Computed values

According to r2SCAN with HSE06 band edges, As_Nb in ferroelectric LN in R3c, No. 161 (at the chemical-potential limit giving the lowest formation energy, Δμ(As) = 0 eV, Δμ(Nb) = -4.9 eV (elemental references)) (remark: not checked against measurements) has a formation energy E_f of the defect with charge -2 for a Fermi level at the top of the valence band of 8.79 eV and a defect formation enthalpy with the Fermi energy at midgap of 1.44 eV.